First-principles data

PET-MAD-S 1.6 (machine-learned potential) gives Al5InN4As2 (Cm) a volume of 14.6 Å3/atom.
PET-MAD-S 1.6 (machine-learned potential) gives zinc-blende SiGe (F-43m) a volume of 21.4 Å3/atom.
SevenNet-l3i5 (machine-learned potential) predicts that CdCaF4 (Cmmm) has a volume of 16.2 Å3/atom.
PET-OMat-S (machine-learned potential) predicts that AlGaNi6 (P4/mmm) (ε_biax = -2% in the (001) plane) has a volume of 11.1 Å3/atom.